Simulation summary

- monoclinic indium gallium aluminum nitride (InGaAl2N4) [Pm], neutral v_N (next to 3 Al and 1 Ga), 32-atom simulation cell: DFT (PBEsol) calculated maximum gap around the Fermi energy 2.087 eV, calculated energy separation between the highest filled and lowest empty states 0.000 eV